Simulation summary

1. triclinic Ca$_{2}$In$_{4}$O$_{7}$N (P1, triclinic), middle pair: HSE calculated highest occupied to lowest unoccupied eigenvalue gap 0.924 eV, M$_{tot}$ per cell 2 μ_B, highest spin moment of any atom 0.699 μ_B